Computed values

| compound | symmetry | system | method | result |
|---|---|---|---|---|
| B2 PdAl | Pm-3m | Bi incorporated on the Al sublattice, site fraction 1/16 | TM | substitution energy 2.43 eV |
| FrIBrCl | R3m | neutral F at an interstitial site, supercell of 32 atoms | HSE06 hybrid DFT | theoretical widest gap near the Fermi level 1.980 eV; theoretical gap between filled and empty levels 1.980 eV; net spin moment of the cell 1 μB; largest spin moment on one atom 0.311 μB |
| LiNbO2 | P63/mmc | Au substituting for Nb, 1 in 8 | DFT (PBEsol) | net spin moment of the cell 2.002 μB; largest spin moment on one atom 0.302 μB |
| tantalum tetrachloride | C2/m | neutral Cl-site vacancy (site 1 of 3), supercell size: 40 atoms, chemical potential limit: Cl-rich | PET-OMat-S+D3(BJ) (machine-learned potential) | formation energy 4.26 eV |